{"formula": "orthorhombic ordered HfTa0.5Nb0.5Ge", "sg": "Immm", "case": "+4.5% shear strain between [001] and [010]", "xc": "DFT (LDA)", "theoretical band gap [eV]": 0.00}
{"formula": "tetragonal ordered GaAs0.25Sb0.75", "sg": "I-42m", "xc": "DFT-HSE06", "remark": "without LO-TO splitting", "highest zone-center phonon [cm⁻¹]": 245}